Crystal & Symmetry & Functional & C44 [GPa] & C55 [GPa] & C66 [GPa] & C15 [GPa] & C25 [GPa] & C35 [GPa] \\
\hline
TaNbNiP & P21/m & DFT-r2SCAN & 162 & 123 & 132 & -8.6 & -7.4 & 32.4 \\